DFT results

crystal  system  method  remark  result
amorphous Ga-Zn oxide (Ga:Zn = 1:1)  O atom (neighbours Ga at 1.87 Å (which has 4 O), Ga at 1.87 Å (4 O), Zn at 2.04 Å (4 O), Zn at 2.41 Å (4 O); 3.22 Å from the defect) at an O vacancy holding one H (charge -1; as H on metal; the missing O was bonded to 1 Ga and 2 Zn; nearest metals Zn at 1.5 Å, Zn at 2.1 Å, Ga at 2.7 Å, Ga at 2.9 Å and Ga at 3.4 Å)  DFT-r2SCAN  such values missed their lab check; a learned potential made the glass; metals trap two of the electrons  electric quadrupole coupling constant C_Q of the O-17 nucleus 2.73 MHz; electric-field-gradient (EFG) asymmetry η 0.56
a-GaZnO (Ga:Zn = 1:2)  O atom (neighbours Zn at 1.97 Å (which has 4 O), Ga at 1.99 Å (4 O), Zn at 2.02 Å (4 O), Zn at 2.03 Å (4 O); 3.78 Å from the defect) at an O vacancy with one H 4.0 Å away (charge -1; as H on metal; the missing O was bonded to 1 Ga and 2 Zn; the metals nearest to the vacant site are Zn at 1.4 Å, Zn at 1.7 Å, Ga at 2.1 Å, Ga at 3.1 Å and Zn at 3.2 Å)  DFT-r2SCAN  such values missed their lab check; a learned potential made the glass; metals trap two of the electrons, and in HSE06 such forms are almost never as stable as charge +1  electric quadrupole coupling constant C_Q of the O-17 nucleus 2.04 MHz; electric-field-gradient (EFG) asymmetry η 0.69
amorphous In-Ga-Zn-O (In:Ga:Zn = 3:1:1)  O atom (bonded to 2 In and 2 Ga at 1.95 to 2.47 Å), defect-free, melt-quenched sample 6  DFT-r2SCAN  such values missed their lab check; a learned potential made the glass  electric quadrupole coupling constant C_Q of the O-17 nucleus 1.30 MHz; electric-field-gradient (EFG) asymmetry η 0.61
amorphous In-Ga-Zn-O (In:Ga:Zn = 2:3:1)  O atom (bonded to 1 In and 2 Ga at 1.86 to 2.10 Å), defect-free, melt-quenched sample 4  DFT-r2SCAN  such values missed their lab check; a learned potential made the glass  electric quadrupole coupling constant C_Q of the O-17 nucleus 5.33 MHz; electric-field-gradient (EFG) asymmetry η 0.50
amorphous In-Ga-Zn-O (In:Ga:Zn = 5:1:6)  O atom (bonded to 2 In and 1 Zn; 2.97 Å from the defect) at an O vacancy (charge +2; the missing O was bonded to 2 In and 2 Zn; nearest metals Zn at 2.1 Å, In at 2.2 Å, In at 2.3 Å, Zn at 2.4 Å and Zn at 3.2 Å)  HSE06 on r²SCAN geometries  such values missed their lab check; a learned potential made the glass  electric quadrupole coupling constant C_Q of the O-17 nucleus 5.06 MHz
amorphous In-Ga-Zn-O (In:Ga:Zn = 2:1:3)  O atom (bonded to 1 In, 1 Ga and 1 Zn; to 2 In, 1 Ga and 1 Zn without the defect; 2.65 Å from the defect) at an O vacancy holding two H (charge +2; as one H on metal and a hydroxyl; the missing O was bonded to 4 In; nearest metals In at 2.2 Å, In at 2.2 Å, In at 2.5 Å, Zn at 3.0 Å and In at 3.1 Å)  HSE06 on r²SCAN geometries  such values missed their lab check; a learned potential made the glass; includes a lasting rearrangement of the glass  electric quadrupole coupling constant C_Q of the O-17 nucleus 4.75 MHz
amorphous In-Ga-Zn-O (In:Ga:Zn = 10:1:1)  O atom (bonded to 2 In and 2 Zn; 3.07 Å from the defect) at an O vacancy with one H 3.6 Å away (charge -1; as H on metal; the missing O was bonded to 3 In and 1 Zn; the metals nearest to the vacant site are In at 1.7 Å, In at 2.0 Å, In at 2.3 Å, In at 3.5 Å and In at 3.9 Å)  LAK on r²SCAN geometries  such values missed their lab check; a learned potential made the glass; it may ionize in a larger cell; metals trap two of the electrons, and in HSE06 such forms are almost never as stable as charge +1  electric quadrupole coupling constant C_Q of the O-17 nucleus 0.98 MHz
amorphous In-Ga-Zn oxide (In:Ga:Zn = 1:2:1)  O atom (bonded to 3 In and 1 Ga at 1.89 to 2.49 Å), defect-free, quenched sample 7  DFT-r2SCAN  such values missed their lab check; a learned potential made the glass  electric quadrupole coupling constant C_Q of the O-17 nucleus -1.59 MHz; electric-field-gradient (EFG) asymmetry η 0.72